We ran r2SCAN+rVV10 on HfZr3BN3 in Pm-3m and found that its magnetic moment is 0.0 μB/atom.
We ran r2SCAN+rVV10 on YPdGa3 in Pm-3m and found that its volume is 18 Å³/atom.
When TaIrTe4 in P2/m is calculated with r2SCAN+rVV10, the calculated bandgap is 0.0 eV.
We ran r2SCAN+rVV10 on Cu2CdSnTe2Se2 in C2 and found that its crystallographic density Dx is 5.96 g/cm^3, its energy relative to the most stable decomposition products is 24 meV atom⁻¹ and its atomization energy per atom is 3.26 eV per atom.
When the (0001) surface of SrAcAl in P63/mmc is calculated with r²SCAN, the surface formation energy is 0.7 J m-2.
We ran r²SCAN on V5Au in Cmmm and found that its volume is 14 Å³/atom.
When Ni8Zn in P-1 is calculated with r2SCAN+rVV10, the modulus of rigidity is 100 GPa and the Young's modulus (Y) is 258 GPa.
We ran an optimally tuned hybrid (PBE-based, with a spin-orbit correction) on PbW2O8 in P2/c and found that its excess of the minimum direct energy gap over Eg as predicted by the optimally tuned hybrid is 0.10 eV.
When 2H-tungsten disulfide is calculated with rev-vdW-DF2, the crystallographic density Dx is 7.61 g/cm^3 and the energy relative to the most stable decomposition products is -893 meV atom⁻¹. Experiment gives WS2 (P63/mmc) a density of 7.5 g/cm³ (hexagonal, 298 K).
When Cu2ZnSiSeS3 in P1 is calculated with derived from HSE06, and from the study of doping limits (r2SCAN, against HSE06's band edges), the Fermi energy range ΔEF between the two doping limits is 0.73 eV.
When Sr2VN3 in C2/c is calculated with r²SCAN, the ΔHf is -1.4 eV per atom.
We ran HSE06 on Bi2O2(SeO4) in C2/c and found that its magnetic moment is 0.0 μB/atom.
When Mg3Nb2O8 in I41/a is calculated with HSE06, the calculated bandgap is 5.4 eV.
When BaP2 in P21/c is calculated with r²SCAN, the B0 is 38 GPa.
We ran r²SCAN on the (11-23) face of HfZr in P-6m2 and found that its surface formation energy is 2.1 J m-2.
We ran r²SCAN on ZnBe3Te4 in I-42m and found that its clamped-ion permittivity ε∞ computed with the r2SCAN functional is 7.14.